First-principles data

1. LaAuGa<sub>3</sub> in I4mm: r²SCAN electric field gradient V<sub>zz</sub> at La 6.28 ×10²¹ V/m², quadrupole asymmetry parameter for lanthanum 0.00, La quadrupolar coupling magnitude 31.3 MHz, frequency of the uppermost La NQR line 6.70 MHz
2. Sr<sub>2</sub>NiRhO<sub>5</sub> in Cc: r2SCAN+U electric field gradient V<sub>zz</sub> at Ni -6.06 ×10²¹ V/m², quadrupole asymmetry parameter for nickel 0.87, Ni quadrupolar coupling magnitude 23.7 MHz, frequency of the uppermost Ni NQR line 13.3 MHz, electric field gradient V<sub>zz</sub> at Rh 8.54 ×10²¹ V/m², quadrupole asymmetry parameter for rhodium 0.52
3. LaPd6In in P4/mmm: r²SCAN electric field gradient V<sub>zz</sub> at La -1.56 ×10²¹ V/m², quadrupole asymmetry parameter for lanthanum 0.00, La quadrupolar coupling magnitude 7.75 MHz, frequency of the uppermost La NQR line 1.66 MHz, electric field gradient V<sub>zz</sub> at In -2.18 ×10²¹ V/m², quadrupole asymmetry parameter for indium 0.00
4. Rh<sub>2</sub>Ga<sub>2</sub>Ge in P-3m1: r²SCAN electric field gradient V<sub>zz</sub> at Rh -3.65 ×10²¹ V/m², quadrupole asymmetry parameter for rhodium 0.00, electric field gradient V<sub>zz</sub> at Ga -6.64 ×10²¹ V/m², quadrupole asymmetry parameter for gallium 0.00, Ga quadrupolar coupling magnitude 27.4 MHz, frequency of the uppermost Ga NQR line 13.7 MHz